DFT results

## amorphous InGaZnO4 of low density (5.53 g/cm³), Zn atom (bonded to 5 O; 3.64 Å from the defect) at an O vacancy holding one H (charge +1; as H on metal; the missing O was bonded to 2 In and 1 Zn; nearest metals In at 2.1 Å, In at 2.1 Å, Zn at 2.7 Å, Zn at 3.6 Å and Zn at 3.6 Å)
LAK on r2SCAN geometries results
remark: such values missed their lab check; a learned potential made the glass
electric quadrupole interaction constant C_Q(⁶⁷Zn): -14.5 MHz